Simulation summary

ordered Na$_{0.5}$Li$_{0.5}$AlSe$_2$ [C222$_1$] by MACE-MPA-0 (machine-learned potential) -> G$_{VRH}$ 8.22 GPa, Young's modulus E in the Hill approximation 22.48 GPa, Poisson's ratio (Voigt–Reuss–Hill average) 0.368, longitudinal acoustic velocity (polycrystalline average) 3.509 km s⁻¹, speed of sound (shear waves, polycrystal) 1.604 km s⁻¹, Debye temperature Θ$_D$ from the average sound velocity 181.8 K